First-principles data

PET-OMat-S (machine-learned potential) run on LiAgGa2Te4 (I-4, #82), +2.4% uniaxial deformation along [110] (remark: without LO-TO splitting) finished: top optical phonon = 294 cm-1
DFT-LDA run on AuInS2 (P-4m2, #115) (remark: without LO-TO splitting) finished: top optical phonon = 297 cm-1
r²SCAN run on SrSnHgO2I2 (Cm, #8) (remark: without LO-TO splitting) finished: top optical phonon = 502 cm-1
GGA-PBEsol run on CuHg2InSe4 (I-4, #82) (remark: without LO-TO splitting) finished: top optical phonon = 209 cm-1